First-principles data

Q: What does r²SCAN+rVV10 give for an F atom (bonded to Si; one of 2 alike) of intact adsorbed SiF2 on clean Cu(111) surface (θ = 1.14 nm⁻²)?
A: The r(F-Si) is 1.59 Å and the z − z(top heavy atom of the adsorbate-free surface) is 2.9 Å.

Q: What does HSE06 at r²SCAN's lattice give for F at the C position neighboring vanadium at the Si position in 4H-silicon carbide (4H structure, net charge -1, Cs-symmetric geometry)?
A: The F-Si bond distance at the defect site is 1.613 Å.